DFT results

When a complex of a C dopant on an O site and a Sn dopant on a Hf site in baddeleyite-type HfO2 (most stable geometry for each charge state) is calculated with HSE06 (remark: not checked against measurements), the change in formation energy at a hydrostatic volume change of -1.5% (charge +2, Fermi level at the valence band top) is 126 meV, the change in formation energy at a hydrostatic volume change of +1.5% (charge +2, Fermi level at the valence band top) is -163 meV, the change in formation energy at -2% biaxial strain in the (001) plane (charge +2, Fermi level at the valence band top) is -27 meV, the change in formation energy at +2% biaxial strain in the (001) plane (charge +2, Fermi level at the valence band top) is -254 meV, the change in formation energy at -1% strain under uniaxial stress along [100] (charge +2, Fermi level at the valence band top) is -113 meV and the change in formation energy at +1% strain under uniaxial stress along [100] (charge +2, Fermi level at the valence band top) is 100 meV.